Calculated properties

one Br atom on suspended monolayer hexagonal BN with a tetravacancy of one N and its three bonded neighbours; HSE06-D3(BJ) on r2SCAN+rVV10 geometries (remark: barely checked against measurements; bonds of the sheet break open); ΔE relative to ½ Br2, deepest site -2.11 eV; deepest-site energy with respect to the adsorbed atom on the undefected layer -2.84 eV